NaGe5 (space group P-421m), ε_[110] = -1%, uniaxial by MACE-MPA-0 (machine-learned potential) -> strain energy per atom 0.599 meV atom⁻¹, σ (uniaxial, tension positive) -0.884 GPa